When a surface Ta atom (bonded to 10 Ta, and to 2 O of the adsorbate; 0.1 Å above the adsorbate-free surface's top heavy atom) beside reacted O2 (split into 2 × O (on Ta)) on bare Ta(110) (coverage 0.81 per nm²) is calculated with r²SCAN+rVV10 (remark: other products may be lower), the shortest bond length Ta-Ta is 2.83 Å, the longest bond length Ta-Ta is 3.48 Å, the shortest bond length Ta-O (to the adsorbate) is 2.02 Å and the longest bond length Ta-O (to the adsorbate) is 2.07 Å.